Computed values

isolated slab with 6 metal-atom layers built from bulk ferroelectric Pca21 ZrO2 in the (010) orientation, polarization along the c axis, 2×1 cell, bare, 1 Zr replaced by Ti per 54 Å² cell, dopants in the second cation layer | r2SCAN+rVV10 (remark: not checked against measurements) | average bond-vector distortion on doping, cation layer 1 counted from the dopant side: 0.10 Å | average bond-vector distortion on doping, cation layer 2 counted from the dopant side: 0.15 Å | average bond-vector distortion on doping, cation layer 3 counted from the dopant side: 0.08 Å | average bond-vector distortion on doping, cation layer 4 counted from the dopant side: 0.02 Å | average bond-vector distortion on doping, cation layer 5 counted from the dopant side: 0.01 Å | average bond-vector distortion on doping, cation layer 6 counted from the dopant side: 0.01 Å
a free-standing (001) film of 6 cation layers cut from monoclinic (P21/c) HfO2, 2×1 cell, bare, doped with 1 La for Hf and 1 F for O per 53 Å² cell, dopants in the middle layers | r2SCAN+rVV10 (remark: not checked against measurements) | average change in bond vectors upon doping, cation layer 1 counted inward from the surface, mean over both sides: 0.06 Å | average change in bond vectors upon doping, cation layer 2 counted inward from the surface, mean over both sides: 0.10 Å | average change in bond vectors upon doping, cation layer 3 counted inward from the surface, mean over both sides: 0.15 Å